DFT results

rVV10 gives the Cl_Se defect (site 2 of 3) in HfZrSSe3 (P2/m, #10) (1/12 substitution) (remark: doubtful) a total spin moment ms of the cell of 0.188 μ_B and a max. atomic spin moment ms of 0.040 μ_B.